Calculated properties

Crystal; Symmetry; Case; Functional; Remark; Result; measured
(11-20) ordered In₀.₅Al₀.₅P₀.₅Sb₀.₅ surface; R3m, no. 160; thickness t = 8.6 Å; PBE; -; surface energy 0.52 J/m2; -
MgS (magnesium sulphide); P6₃mc, no. 186; (10-10)-oriented surface, thickness t = 7.0 Å; r²SCAN+rVV10; -; electron affinity 3.67 eV; -
ordered ZrGe₀.₅Si₀.₅O₄; P-4m2, no. 115; Ge(Zr)⁰, 24-atom supercell; r²SCAN; -; "computed widest gap near the Fermi level 4.536 eV; computed gap between filled and empty levels 4.536 eV"; -
Al₂B₄N₅P; C222, no. 21; -; r²SCAN; doubtful; electron effective mass 0.39 m_e; -
niobium tungsten sulfide NbWS₄; Cm, no. 8; atomically thin sheet, layer number N = 1; r²SCAN+D3(BJ); -; work function 6.05 eV; -
Ge3Si5; P3m1; B substituting for Si (site 3 of 5), 1 in 20; PBEsol; -; substitution energy 0.77 eV; -
ordered MoS₁.₅Se₀.₅; Pm, no. 6; atomically thin sheet, 4 layers thick; SCAN; doubtful; electron affinity 5.86 eV; -
(010) GeSiW surface; Cmmm, no. 65; thickness t = 4.0 Å; LDA; -; "mean distance to the nearest neighbour 2.532 Å; distance between the film's outermost nuclei 2.673 Å; shortest distance between two atoms 2.370 Å"; -
Ir2P; Fm-3m; (111) surface, 16.1 Å film; r²SCAN+rVV10; doubtful; density of states within about 0.2 eV of the Fermi level 0.292 states/eV per atom; -
(10-10) α-gallium(III) nitride surface; -; thickness t = 8.3 Å; PBEsol; -; ionization potential 5.75 eV; "GaN (P63mc): ionisation energy = 7.5 eV (p-type; sum of electron affinity and band gap)"
TaNbC; P3m1; neutral Nb vacancy, 27-atom cell; WC; -; density of states within about 0.4 eV of the Fermi level 0.458 states/eV per atom; -
(11-20) ordered In₀.₅Al₀.₅N surface; P3m1, no. 156; thickness t = 10.0 Å; HSE06; -; computed band gap 2.01 eV; In0.5Al0.5N (alloy, wurtzite, P63mc): optical gap = 2.56 eV (film, sputtered on sapphire, degenerate n-type 10^20-10^21 cm-3, Burstein-Moss shifted)